| formula | symmetry | functional | result |
|---|---|---|---|
| ZrTaGe2 | R-3m | PET-OMAD-S (machine-learned potential) | elastic stiffness c44 102.6 GPa; ν (Hill average) 0.318; isotropic aggregate VP 4.783 km/s; vt (polycrystal) 2.472 km/s; Debye characteristic temperature from elastic data 311.2 K |
| Sr4SeO3 | Pm-3m | GGA-PBE | me* 0.48 m0 |